Simulation summary

[HISS] SiO2 on Si0.75Ge0.25(001) strained to Si, Si dangling bond (backed by two Si and one Ge, a model of the Pb1 centre) with added OH near the interface, 1.0 Å into the Si0.75Ge0.25 from interface 1 (remark: one site in one model; shallow levels aren't counted; a lower structure may be missing): equilibrium defect charge state across the full band gap of Si0.75Ge0.25 = 0.00 e